Simulation summary

[r2SCAN meta-GGA] tetragonal PtNi₃Al₄ (I4/mmm, #139), neutral missing Ni atom (next to 8 Al, 5 Ni and 1 Pt), supercell size: 32 atoms, reference: pure elements: energy of formation = 1.07 eV
[N12] rhombohedral ZnV₂O₄ (R3m, #160), neutral missing Zn atom (4-fold site), supercell size: 28 atoms, reference: pure elements (remark: doubtful: it includes the strain energy of another functional's geometry): energy of formation = 1.80 eV
[r2SCAN meta-GGA] monoclinic HgZn₄S₃Te₂ (Cm, #8), neutral Te self-interstitial, supercell size: 30 atoms, reference: pure elements: energy of formation = 2.77 eV
[MS-B86bl] tetragonal Cs₂TeCl₄Br₂ (I4/mmm, #139), neutral missing Cs atom, supercell size: 36 atoms, reference: pure elements (remark: doubtful: it includes the strain energy of another functional's geometry): energy of formation = 4.55 eV